Calculated properties

Crystal, System, Method, Density of states within about 0.4 eV of the Fermi level [states/eV per atom]
tantalum(IV) sulfide, "As_S in a sheet, 1 in 24", DFT-PBEsol, 0.432